formula & case & functional & remark & transition level above valence band of β-Ga2O3 (+1/0) [eV] \\
\hline
O vacancy defect near the interface of an amorphous Al2O3 film with a β-Ga2O3(-201) substrate & 1.9 Å into the amorphous Al2O3 from interface 2, at a site bonded to 3 Al & HISS & one site in one model; a metastable level in HSE06; the same calculation in HSE06 missed its lab check & 4.84 \\